Computed values

GGA-PBEsol run on TiPd2Cu (space group I4/mmm) (remark: doubtful) finished: Drude plasma energy (along c) = 5.033 eV
GGA-PBEsol run on MoCuNi2 (space group I4/mmm) (remark: doubtful) finished: Drude plasma energy (along c) = 3.118 eV
r²SCAN run on Ta2CoAl3 (space group R-3m) (remark: doubtful) finished: Drude plasma energy (along c) = 3.567 eV
GGA-PBEsol run on TaHfW3 (space group I4mm), on the lattice of TaNbW3 (remark: doubtful) finished: Drude plasma energy (along c) = 5.835 eV